DFT results

delafossite copper(I) gallium oxide, H in an interstitial position
functional: r²SCAN, against HSE06's band edges
donor depth below E_c: 1.64 eV
interstitial hydrogen acceptor energy E_A − E_V: 2.32 eV
distance of the deepest charge transition level from the closer band edge: 0.80 eV

AlWN3 [Cc], interstitial H
functional: r²SCAN, against HSE06's band edges
donor depth below E_c: 0.97 eV
distance of the deepest charge transition level from the closer band edge: 0.97 eV